Simulation summary

## ordered Ga$_{0.5}$In$_{0.5}$P [P3m1]
GW (G0W0@LDA) results
theoretical bandgap energy: 1.27 eV
measured: Ga0.5In0.5P (alloy, F-43m): band gap = 1.85 eV (direct)

## LiAg$_5$Sn$_2$ [Pm]
LAK results
theoretical bandgap energy: 0.00 eV

## Ta2NbC3 [C2/m], C2/m order
PET-OMat-S (machine-learned potential) results
formation enthalpy: -0.61 eV atom⁻¹

## Pt3In [Pm-3m], on the lattice of Pt3Ag
MACE-MPA-0 (machine-learned potential) results
arithmetic mean of the Voigt and Reuss shear moduli: 67.79 GPa
Young's modulus (Voigt–Reuss–Hill average): 185.6 GPa
c$_{11}$: 293.4 GPa
c$_{12}$: 206.5 GPa
c$_{44}$: 91.39 GPa
Poisson's ratio (Voigt–Reuss–Hill average): 0.369

## ordered Sn$_{0.5}$Si$_{0.5}$ [Pmma]
TPSS results
density of states within about 0.2 eV of the Fermi energy: 0.131 states/eV per atom

## SbInSe$_2$Te, atomically thin sheet
PBE results
remark: doubtful
ionisation energy: 4.61 eV

## LiSb [P4/mmm]
WC results
density of states within about 0.2 eV of the Fermi energy: 0.291 states/eV per atom
⟨v$_F$⟩: 13.21 10⁵ m/s

## Zr$_3$AlC$_2$ MAX phase
PBEsol results
V/N: 15.6 Å³ per atom

## W$_3$GeSi$_5$ [Imm2], biaxial ε$_∥$ = -1.6%, (001) plane
PET-MAD-S 1.6 (machine-learned potential) results
V/N: 13.3 Å³ per atom

## NbMo$_3$N$_4$ [C2/m], biaxial ε$_∥$ = +0.5%, (010) plane
r2SCAN results
density of states within about 0.4 eV of the Fermi energy: 0.433 states/eV per atom

## Pt$_3$Cd$_4$ [C2/m], biaxial ε$_∥$ = -1.5%, (001) plane
PBE results
density of states at the Fermi energy: 0.412 states/eV per atom
strain energy: 2.270 meV per atom
average in-plane stress (σ$_{xx}$ + σ$_{yy}$)/2 (tensile > 0): -1.162 GPa

## ordered GaSe$_{0.5}$S$_{0.5}$ [P$\bar{6}$m2], (0001) biaxial strain, ε$_∥$ = -3.6%, ε$_⊥$ = 0
GLLB-SC results
harmonic average of the effective mass of holes over crystal directions: 0.437 mₑ